Simulation summary

the reaction of the F⁻ anion with Ge(SiH$_3$)(OH)$_2$–SiH$_3$ (model compound for SiGe) that cleaves the Ge–Si linkage in water (1 further explicit water, etchant at 1 mol/L, associative path) was studied in PBE0-D3(BJ)/SMD//B3LYP-D4 (remark: this method missed its lab check; with so few waters the separated reactants lie too high, so the etchant seems too reactive; ωB97M-V's barriers for Ge and SiGe are far above those from measured etch rates), where its ΔG‡(25 °C, largest rise from reactants or any earlier minimum) equals 92.3 kJ/mol and its log10 of the per-bond transition state theory rate in s⁻¹ at 25 °C in 1 M etchant equals -3.4.
Within r²SCAN-D4/SMD//B3LYP-D4, H$_3$O⁺-mediated Zr–O bond hydrolysis in Zr(OH)$_3$–OZr(OH)$_3$ (ZrO$_2$ cluster model) in aqueous solution (explicit solvation by 3 extra waters, 1 molar etchant, hydrolytic mechanism) (remark: this method missed its lab check; the metal has fewer neighbors than in many solids, so may react far more easily than its film; the metal may hold too few waters; ωB97M-V's barriers on metals are below measured ones; forms with a further bridge, which can be much lower, were left out) is found to have a ΔG‡(25 °C, largest rise from reactants or any earlier minimum) of 49.9 kJ/mol and a log10 of the per-bond transition state theory rate in s⁻¹ at 25 °C in 1 M etchant of 4.1.
the aqueous reaction SiF$_3$-NHSiH$_3$ + H$_2$F$_3$⁻ (Si–N scission, SiN_x cluster model) (3 additional explicit water molecules, 1 M etchant, associative mechanism) was studied in PBE0-D3(BJ)/SMD//B3LYP-D4 (remark: this method missed its lab check; ωB97M-V's Si-N barriers are far below those from measured etch rates), where its ΔG‡(25 °C, largest rise from reactants or any earlier minimum) equals 37.0 kJ/mol and its log10 of the per-bond transition state theory rate in s⁻¹ at 25 °C in 1 M etchant equals 6.3.
the aqueous cleavage of the B-O bond of B(OH)2-OSi(OH)3 (a cluster model of borosilicate glass) by water (helped by H2PO4⁻) (3 additional explicit water molecules, 1 M etchant, associative mechanism) was studied in ωB97M-V/SMD//B3LYP-D4 (remark: this method missed its lab check), where its ΔG‡(25 °C, largest rise from reactants or any earlier minimum) equals 32.1 kJ/mol, its log10 of the per-bond transition state theory rate in s⁻¹ at 25 °C in 1 M etchant equals 7.2 and its decimal logarithm of the second-order Eyring rate coefficient per bond in dm³ mol⁻¹ s⁻¹ at 25 °C and infinite dilution equals 7.2.
Within DLPNO-CCSD(T)/CBS//B3LYP-D4 plus ωB97M-V/SMD solvation, Si-O bond cleavage in Si(OH)$_2$F-OH by HF in aqueous solution (3 additional explicit water molecules, 1 M etchant, associative mechanism) (remark: this method missed its lab check) is found to have a ΔG‡(25 °C, largest rise from reactants or any earlier minimum) of 48.9 kJ/mol and a log10 of the per-bond transition state theory rate in s⁻¹ at 25 °C in 1 M etchant of 4.2.
Within PBE0-D3(BJ)/SMD//B3LYP-D4, Si-Ge bond oxidation by CH3CO3H(aq) (SiGe under native oxide, cluster model Si(OSiH$_3$)$_3$-GeH$_3$) (reactants plus 3 explicit H2O, etchant conc. 1 M, multistep oxidative route) (remark: this method missed its lab check; ωB97M-V's barriers for Ge and SiGe are far above those from measured etch rates) is found to have a ΔG‡(25 °C, largest rise from reactants or any earlier minimum) of 76.8 kJ/mol and a log10 of the per-bond transition state theory rate in s⁻¹ at 25 °C in 1 M etchant of -0.7.
Within DLPNO-CCSD(T)/CBS//B3LYP-D4 plus ωB97M-V/SMD solvation, the aqueous cleavage of the Si-O bond of Si(OH)2-O in the ring Si(OH)2O(SiH2O) (a cluster model of strained SiO2) by acid hydrolysis with H3O⁺ (with 3 extra explicit water molecules and 1 M etchant, via an associative route other than the lowest route identified) (remark: this method missed its lab check; probably too high, as the hydronium must stay beside the bond) is found to have a ΔG‡(25 °C, largest rise from reactants or any earlier minimum) of 62.4 kJ/mol.
the aqueous oxidation of the Ge-H bond of Ge(GeH3)(OH)2-H (a cluster model of germanium) by HO2⁻ (3 further explicit waters, etchant at 1 mol/L, an alternative to the lowest path found, one-step oxidation) was studied in LC-ωPBE-D3(BJ)/SMD//B3LYP-D4 (remark: this method missed its lab check; ωB97M-V's barriers for Ge and SiGe are far above those from measured etch rates), where its ΔG‡(25 °C, largest rise from reactants or any earlier minimum) equals 155.0 kJ/mol.
Within LC-ωPBE-D3(BJ)/SMD//B3LYP-D4, the aqueous cleavage of the Si-O bond of Si(CH3)3-OSi(OH)3 (a cluster model of a silylated oxide or low-k film) by OH⁻ with N(CH3)4⁺ (3 further explicit waters, etchant at 1 mol/L, its parts already together, associative path) (remark: this method missed its lab check) is found to have a ΔG‡(25 °C, largest rise from reactants or any earlier minimum) of 86.7 kJ/mol and a log10 of the reaction rate per bond in 1/s from the Eyring equation at 25 °C with the preassociated etchant complex at 1 M of -2.4.
H$_3$O⁺-mediated B–N bond hydrolysis in B(OH)$_2$–NHSiH$_3$ (SiBN cluster model) in aqueous solution (3 additional explicit water molecules, 1 M etchant, associative mechanism) was studied in LC-ωPBE-D3(BJ)/SMD//B3LYP-D4 (remark: this method missed its lab check), where its ΔG‡(25 °C, largest rise from reactants or any earlier minimum) equals 55.0 kJ/mol and its log10 of the per-bond transition state theory rate in s⁻¹ at 25 °C in 1 M etchant equals 3.2.
the aqueous cleavage of the Ga-O bond of Ga(OH)2(H2O)-OIn(OH)2(H2O) (a cluster model of an oxide of In, Ga, Zn or Sn, such as IGZO or ITO) by H2O2 (keeping its O-O bond) (3 added explicit waters, c(etchant) = 1 mol/L, via initial addition of the new group to the metal) was studied in r²SCAN-D4/SMD//B3LYP-D4 (remark: this method missed its lab check; the metal has fewer neighbors than in many solids, so may react far more easily than its film; the metal may hold too few waters; ωB97M-V's barriers on metals are below measured ones; forms with a further bridge, which can be much lower, were left out), where its ΔG‡(25 °C, largest rise from reactants or any earlier minimum) equals 33.6 kJ/mol and its log10 of the per-bond transition state theory rate in s⁻¹ at 25 °C in 1 M etchant equals 6.9.
Ge-Si bond breaking by OH⁻(aq) in SiGe modeled as a GeH(SiH$_3$)(OH)-SiH$_3$ cluster (3 additional explicit water molecules, 1 M etchant, associative mechanism) was studied in ωB97M-V/C-PCM//B3LYP-D4 (remark: this method missed its lab check; ωB97M-V's barriers for Ge and SiGe are far above those from measured etch rates), where its ΔG‡(25 °C, largest rise from reactants or any earlier minimum) equals 78.3 kJ/mol and its log10 of the per-bond transition state theory rate in s⁻¹ at 25 °C in 1 M etchant equals -0.9.
Within r²SCAN-D4/SMD//B3LYP-D4, the reaction of H$_3$PO$_4$ with Sc(OH)$_2$(H$_2$O)–OSc(OH)$_2$(H$_2$O) (model compound for Sc$_2$O$_3$) that cleaves the Sc–O linkage in aqueous solution (3 added explicit waters, c(etchant) = 1 mol/L, via initial addition of the new group to the metal) (remark: this method missed its lab check; the metal has fewer neighbors than in many solids, so may react far more easily than its film; the metal may hold too few waters; ωB97M-V's barriers on metals are below measured ones; forms with a further bridge, which can be much lower, were left out) is found to have a ΔG‡(25 °C, largest rise from reactants or any earlier minimum) of 49.2 kJ/mol and a log10 of the per-bond transition state theory rate in s⁻¹ at 25 °C in 1 M etchant of 4.2.
Within ωB97M-V/SMD//B3LYP-D4, the aqueous cleavage of the Si-O bond of Si(OSiH3)3-OH (a cluster model of SiO2) by F⁻ (3 further explicit waters, etchant at 1 mol/L, associative path) (remark: this method missed its lab check) is found to have a ΔG‡(25 °C, largest rise from reactants or any earlier minimum) of 90.3 kJ/mol, a log10 of the per-bond transition state theory rate in s⁻¹ at 25 °C in 1 M etchant of -3.0 and a decimal logarithm of the second-order Eyring rate coefficient per bond in dm³ mol⁻¹ s⁻¹ at 25 °C and infinite dilution of -3.0.
Within ωB97M-V/C-PCM//B3LYP-D4, aqueous-phase Si–C scission by F⁻ in the Si(OH)$_3$-CH$_2$SiH$_3$ cluster model of SiC or SiCO (1 further explicit water, etchant at 1 mol/L, associative path) (remark: this method missed its lab check; B3LYP-D4 and ωB97M-V disagree, so the saddle may be misplaced; with so few waters the separated reactants lie too high, so the etchant seems too reactive) is found to have a ΔG‡(25 °C, largest rise from reactants or any earlier minimum) of 104.2 kJ/mol and a log10 of the per-bond transition state theory rate in s⁻¹ at 25 °C in 1 M etchant of -5.5.
Si-O bond breaking by H$_2$F$_3$⁻(aq) in SiO$_2$ modeled as a Si(OSiH$_3$)$_2$(OH)-OSiH$_3$ cluster (3 additional explicit water molecules, 1 M etchant, associative mechanism) was studied in PBE0-D3(BJ)/SMD//B3LYP-D4 (remark: this method missed its lab check), where its ΔG‡(25 °C, largest rise from reactants or any earlier minimum) equals 56.2 kJ/mol and its log10 of the per-bond transition state theory rate in s⁻¹ at 25 °C in 1 M etchant equals 2.9.